First-principles data

Mg3Pt2Al (Fd-3m, No. 227), r2SCAN lattice parameters and atomic positions; PBEsol + Boltzmann transport with a constant mean free path (remark: the same calculation in r2SCAN missed its lab check); ordinary RH (295 K, B → 0) -0.758 ×10⁻¹⁰ m³/C
short-circuited Mo(110)/Hf0.5Zr0.5O2(001)/Mo(110) capacitor with a polar Pca2_1 film, 8 cation planes thick, ordered alloy, bcc Mo strained to fit the film, abrupt single-domain model, polarization counted from cubic fluorite, with 1/2 O added and 1/2 H added for each outermost cation at its top interface, polarized toward the top interface; RPBE on r2SCAN+rVV10 geometries (remark: not checked against measurements); n-type Schottky barrier shift at the top interface with respect to the stoichiometric case 0.09 eV
AlN(10-10) surface with every topmost Al capped by one NH2 and every topmost N by one H, Al atom (in AlBr2; bonded to 2 Br, and to 3 N of the surface) of the adsorbed product of the step N-H* + AlBr3 → N-AlBr2* + HBr, θ = 1.08 nm⁻²; r2SCAN ΔSCF on r2SCAN+rVV10 geometries (remark: its lab check passed, but had no case like this; its calibration, in a metal, may not carry over; the product may have lower forms); aluminum 2p3/2 ionisation energy referred to the adsorbate-free surface's vacuum level after calibration against a single measured line 78.66 eV
fluorinated (0001)-oriented α-Al2O3 slab with 15.3 F atoms per nm² in bridging positions, N atom (in NH; bonded to H, and to F and 2 Al of the surface) of reacted NH (turned into FHN (with F from the slab, on Al)), θ = 0.73 nm⁻²; PBEsol ΔSCF on r2SCAN+rVV10 geometries (remark: not checked against measurements; other products may be lower); shift in N 1s core ionisation energy relative to nitrogen attached to 3 H in NH3 gas 1.30 eV